DFT results

formula; space group; system; method; remark; result
V_O with two trapped H atoms in a-InGaZnO4 quenched at 3 K/ps; -; mean across sites; HSE06 (relaxed in HSE06) + transition-state theory with r2SCAN prefactors; "a learned potential made the glass; not checked against measurements; in r2SCAN it would probably ionise first at some sites"; "log10 of the lowest-barrier hop's rate per second (charge 0, H moves among the metals, at 100 °C) 3.2; log10 of the lowest-barrier hop's rate per second (charge 0, H moves among the metals, at 250 °C) 6.1; log10 of the lowest-barrier hop's rate per second (charge 0, H moves among the metals, at 400 °C) 7.7"
bare Si(100) in the p(2×2) buckled-dimer reconstruction; -; "C atom (in CH3; bonded to 3 H, and to Si of the surface) of reacted GaMe3 (split into C2H6Ga (on Si) and CH3 (on Si)), surface concentration Γ = 0.85 nm⁻²"; r2SCAN on r2SCAN+rVV10 geometries; other products may be lower; "Bader charge of C (ground state) -0.65 e; Bader charge of C (with the core hole, counting its charge) -1.39 e; adsorbate's gain of Bader electrons with the core hole (which overstates the charge transfer) 0.23"
ligand-exchange equilibrium [TaO(OH)3(H2O)2] + H2O2 ⇌ [Ta(O2)(OH)3(H2O)2] + H2O in water; -; ligand, in any protonation state: peroxide; r2SCAN-D4/SMD//B3LYP-D4 with no outer waters; not checked against measurements, and ωB97M-V/SMD's mean absolute error on binding constants is 8.1 log units; log10 of the equilibrium constant at 25 °C 8.1
AlTiN2; I4_1/amd, tetragonal; F at a vacancy trap on the Al sublattice; r2SCAN+rVV10 on rescaled r2SCAN geometries; "not checked against measurements; the lone vacancy reconstructs, with one Ti atom moved from its own site to a site of Al"; "log10 of the vacancies per host atom needed to trap half of the F (100 °C) -19.4; log10 of the vacancies per host atom needed to trap half of the F (400 °C) -10.8; log10 of the vacancies per host atom needed to trap half of the F (800 °C) -6.8"
alpha-Si3N4; P31c; interstitial Ta; r2SCAN with HSE06 band edges; "a lower state may be missing; spin-orbit coupling matters here, and is left out; less sure for a partly filled d or f shell; an unsure finite-size correction; the host's gap may be too narrow"; "transition level above valence band (+3/+2) 2.18 eV; transition level below conduction band (+3/+2) 3.95 eV"
reaction Ru(tmm)(CO)3* → Ru(CO)3* + tmm* on Ru(0001) precovered with 7.5 H per nm²; -; 1.59 nm² cell, tmm: trimethylenemethane; harmonic transition-state theory on RPBE//rev-vdW-DF2; "an adsorbed state may be short-lived; DFT didn't follow the whole path; may be too fast, as any rise to the separated fragments isn't counted"; "log10 of the forward rate constant in s⁻¹ (200 °C) 6.4; log10 of the forward rate constant in s⁻¹ (300 °C) 7.4; log10 of the forward rate constant in s⁻¹ (400 °C) 8.1"
SiMe3(OEt) adsorbed on amorphous HfO2 with 6.7 OH per nm²; -; coverage 0.84 per nm², intact; r2SCAN+rVV10; one small patch, and a learned potential made the glass; "deformation energy of the surface 0.23 eV; deformation energy of the adsorbate 0.19 eV; interaction energy of the deformed adsorbate and surface -1.73 eV; nonlocal dispersion term of the adsorption energy -0.72 eV"
hydroxylated (101) surface of α-cristobalite SiO2, 4.9 OH nm⁻², all single silanols; -; "reaction O-WF5* + H2O → O-WF4(OH)* + HF (co-reactant's ligand exchange; following O-H* + WF6 → O-WF5* + HF; the grafted W is bonded to one O of the surface), slab model with a 1.63 nm² lateral cell"; r2SCAN+rVV10; -; "Bader charge of the reacting W atom at the transition state 3.41 e; Bader charge of the reacting F atom at the transition state -0.73 e"
H at the symmetric Σ7 [-111] tilt grain boundary on the (321) plane in bcc Mo; -; areal solute density 1/0.93 nm⁻²; RPBE; only its sign in r2SCAN was checked against measurements; Rice-Wang change in the work of separation per solute atom (negative if embrittling) (solute left where the cleavage finds it) -0.45 eV
CH3CH2CHC adsorbed on W(110); -; -; rev-vdW-DF2; -; "net Bader charge on the adsorbate -1.17 e; work function change on adsorption (one adsorbate per 1.14 nm²) -0.45 eV; highest harmonic wavenumber of the adsorbate 3013 cm-1"
bare Cu(100); -; ordered monolayer of the carboxylic acid C19H38O2 (R-COOH → RCOO* + ½ H2, R = octadecyl), 5.26 molecules per nm², 2 per cell; optB88-vdW on rev-vdW-DF2 geometries; "not checked against measurements; noisy by about 0.05 eV"; work function of the uncoated surface 4.83 eV
initially bare bixbyite In2O3(111), after replacing 10.1 O per nm² by S; -; periodic surface cell, 1.78 nm² in area; r2SCAN+rVV10; "a rebuilt layer, which a real surface needn't reach; from a provisional projection"; "mean ICOHP of the intact back bonds to O before the modification (surface In bonded to 1 S of the added atoms) -3.41 eV; mean ICOHP of the intact back bonds to O after the modification (surface In bonded to 1 S of the added atoms) -3.44 eV"
amorphous Ta30Si45N25; -; melt-quenched, atoms at rest; PBEsol + Kubo-Greenwood; "the same calculation in r2SCAN missed its lab check on glasses; such Si-rich glasses come out far too low; a learned potential made the glass"; residual resistivity 262 μΩ cm
4H-SiC; -; Rh_Si, hexagonal Si site, spin moment 2 μB in charge state -1 and 3 μB in charge state -2; r2SCAN + one-dimensional multiphonon theory with HSE06 coupling; such values missed their lab check badly, and real capture can be far faster; direct multiphonon capture cross-section at 300 K (electron capture at charge -1) 3.2e-17 cm²
gas-phase SiH2Cl2 activation by Rh(CH2CHCH2)(CO)2 through oxidative addition to yield Rh(CH2CHCH2)(SiH2Cl)Cl(CO)2; -; -; transition-state theory with Eckart tunneling on ωB97M-V//ωB97X-D3(BJ); "this method missed its lab check on rates; may be far slower at low pressure"; "log10 of the reaction probability per collision (100 °C, high-pressure limit) -16.0; log10 of the reaction probability per collision (200 °C, high-pressure limit) -13.9; log10 of the reaction probability per collision (300 °C, high-pressure limit) -12.5; log10 of the reaction probability per collision (400 °C, high-pressure limit) -11.5"
O interstitial in amorphous In-Zn-O (In:Zn = 1:1); -; mean over sites, Fermi level at the conduction band minimum, against ½O2; HSE06 (relaxed in HSE06); "a learned potential made the glass; not checked against measurements, and a related check on crystals missed"; "formation energy (charge -1) 0.62 eV; formation energy (charge -2) -0.36 eV"
gas-phase reaction BBr3(PH3) → BBr3 + PH3; -; -; ωB97M-V//PBE0-D3(BJ); this method missed its lab check; "bond dissociation enthalpy at 298 K 41.3 kJ/mol; Gibbs energy of reaction at 298 K and 1 bar -4 kJ/mol; Gibbs energy of reaction at 500 K and 1 bar -35 kJ/mol; Gibbs energy of reaction at 700 K and 1 bar -65 kJ/mol"
the gas-phase dissociative ionization e⁻ + SnCl4(NHMe2) → SnCl3(NHMe2) + Cl⁺ + 2 e⁻; -; -; B2GP-PLYP-D3(BJ)//ωB97X-D3(BJ); not checked against measurements; thermochemical threshold energy at 0 K 16.20 eV
aqueous Si-O bond scission in Si(OSiH3)2(CH3)-OSiH3 (low-k OSG cluster model) by 2 HF; -; 3 additional explicit water molecules, 1 M preassociated etchant, direct pathway without adduct formation; PBE0-D3(BJ)/SMD//B3LYP-D4; this method missed its lab check; "Gibbs energy barrier at 25 °C (largest rise from the reactants or any minimum reached first) 79.5 kJ/mol; log10 of the Eyring rate per bond in s⁻¹ (25 °C, 1 mol/L of preassociated etchant) -1.1"
Si DB with Si_2O backbonding near the interface of HfO2/SiO2/Si(001); -; distance from interface 4 0.5 Å, within Si, underside (001) face adjoining SiO2; HSE06; one site in one model; "net spin moment (charge state 0) 1 μB; length of the Si atom's shortest bond, to O (charge state 0) 1.639 Å; intrinsic atomic orbital (IAO) charge of the Si atom (charge state 0) 0.53 e; largest Hirshfeld spin of one atom, on Si (charge state 0) 0.59 μB"
NiAl(110) with 1.1 chlorine atoms per square nanometre on the terrace; -; etch step *AlCl + *Cl → AlCl2(g) (the Al is an adatom, and takes Cl from the terrace), periodic surface cell, 0.92 nm² in area; RPBE//r2SCAN+rVV10; "not checked against measurements; the open-shell product is less sure"; "reaction energy (to the separated products) 1.70 eV; desorption energy of the gaseous product 2.25 eV"
amorphous In-Zn mixed oxide with a molar In-to-Zn ratio of 5:1; -; "O atom (bonded to 3 In; 2.91 Å from the defect) at an O vacancy holding one H (charge +1; as H on metal; the missing O was bonded to 4 In; nearest metals In at 2.2 Å, In at 2.3 Å, In at 2.5 Å, In at 2.7 Å and Zn at 2.9 Å)"; r²SCAN; "not checked against measurements; a learned potential made the glass; without the cell's charged background, about 0.2 eV higher per unit of positive charge; with the core hole its sign may differ"; "initial-state O 1s binding-energy shift (relative to its element's mean in the defect-free film) -0.54 eV; initial-state O 1s binding-energy shift (relative to the same atom without the defect) 0.01 eV"
reaction H2* → 2 H* on Al-terminated θ-CuAl2(001) precovered with 15.7 Al per nm²; -; slab area 1.46 × 10⁻¹⁴ cm² per cell; harmonic transition-state theory on rev-vdW-DF2; "this method missed its lab check on clean surfaces' barriers; a stray imaginary mode, so a lower structure may lie near; the surface itself rearranges"; "log10 of the forward rate constant in s⁻¹ (200 °C) 3.0; log10 of the forward rate constant in s⁻¹ (300 °C) 4.1; log10 of the forward rate constant in s⁻¹ (400 °C) 4.9"
cubic BAs; F-43m; Sb on B's site, charge +2, no free-carrier scattering, 1e20 defects/cm³, 300 K, relaxation-time approximation; HSE06 (partly with r2SCAN force constants) + T-matrix and Boltzmann transport; "the same calculation in r2SCAN missed its lab check on dopants that give free carriers; from a small supercell, whose images affect the defect strongly"; "phonon frequency (below which 50% of the heat is carried) 4.5 THz; phonon mean free path (below which 50% of the heat is carried) 230 nm"